RPBE run on Hf4ZrSc3Si4Ge4 (Cm) (remark: doubtful: it includes the strain energy of another functional's geometry) finished: ΔE_mix vs. Pmn21 HfZrSiGe and Pmn21 HfScSiGe = 0.266 meV atom⁻¹
DFT (r2SCAN) run on Hf2ZrScSi2Ge2 (Pm) (remark: doubtful: it includes the strain energy of another functional's geometry) finished: ΔE_mix vs. Pmn21 HfZrSiGe and Pmn21 HfScSiGe = 1.466 meV atom⁻¹